Simulation summary

Hf(NMe2)4 adsorbed on β-Si3N4(0001) with 6.0 F and 6.0 NH per nm², non-dissociative adsorption, θ = 0.67 nm⁻² | r²SCAN+rVV10 | shortest adsorbate-surface Hf(ads)···F(surf) contact (non-bonded): 3.75 Å | largest Δd(Hf-N) on adsorption: 0.016 Å